Simulation summary

| Formula | Space group | System | Method | Remark | Shortest Au–Ge interatomic distance [angstrom] | Distance from Au to each of its 2nd to 4th closest Ge neighbours [angstrom] |
|---|---|---|---|---|---|---|
| zinc-blende Ge<sub>0.5</sub>Si<sub>0.5</sub> | F-43m | Si-site Au, ordered model, charge +1 | DFT-r2SCAN | rough, as its electronic state depends on the k-points | 2.42 | 2.51 |